Computed values

With r2SCAN+rVV10, we obtain for a slab model of the orthorhombic Pca21 HfO2 (010) surface (free-standing, 6 cation layers) (polar c direction, ε∥ = +1.5% (biaxial), both faces bare) (remark: not checked against measurements; it may have no barrier to the lower form; only metastable) an average cation Bader charge in cation layer 1 from the surface (averaged over both surfaces) of 2.57 e, an average cation Bader charge in cation layer 2 from the surface (averaged over both surfaces) of 2.65 e and an average cation Bader charge in cation layer 3 from the surface (averaged over both surfaces) of 2.67 e.

With r2SCAN+rVV10, we obtain for a slab model of the orthorhombic Pca21 ZrO2 (100) surface (free-standing, 6 cation layers) (polar c direction, ε∥ = +1.5% (biaxial), both faces bare) (remark: not checked against measurements; it may have no barrier to the lower form; only metastable) an average cation Bader charge in cation layer 1 from the surface (averaged over both surfaces) of 2.61 e, an average cation Bader charge in cation layer 2 from the surface (averaged over both surfaces) of 2.68 e and an average cation Bader charge in cation layer 3 from the surface (averaged over both surfaces) of 2.68 e.

Calculations on a freestanding (111)-oriented monoclinic Hf0.5Zr0.5O2 (P21/c) thin film with a thickness of 10 cation layers (alternating Hf and Zr planes, bare surfaces) with r2SCAN+rVV10 (remark: not checked against measurements) yield an average Bader charge per cation in cation layer 1 from the higher-E_vac surface of 2.62 e, an average Bader charge per cation in cation layer 2 from the higher-E_vac surface of 2.66 e, an average Bader charge per cation in cation layer 3 from the higher-E_vac surface of 2.66 e, an average Bader charge per cation in cation layer 4 from the higher-E_vac surface of 2.66 e, an average Bader charge per cation in cation layer 5 from the higher-E_vac surface of 2.66 e and an average Bader charge per cation in cation layer 6 from the higher-E_vac surface of 2.66 e.